RuOs3Ge4 (No. 146) by r²SCAN+rVV10 => formation energy 0.01 eV/atom
CsInGe2Br6 (No. 146) by r²SCAN+rVV10 => formation energy -0.92 eV/atom
Ba3TeO6 (No. 14) by r²SCAN => formation energy -2.48 eV/atom
OsVO4 (No. 65) by r²SCAN+U => formation energy -1.79 eV/atom
CaLu2O4 (Pnma) by r²SCAN => formation energy -3.65 eV/atom
Ba3ZrS5 (No. 123) by r²SCAN+rVV10 => formation energy -2.25 eV/atom
stannite Cu2CdGeTe4 by r²SCAN+rVV10 => formation energy -0.20 eV/atom
MgNiPt2O6 (R3) by r²SCAN+U => formation energy -1.29 eV/atom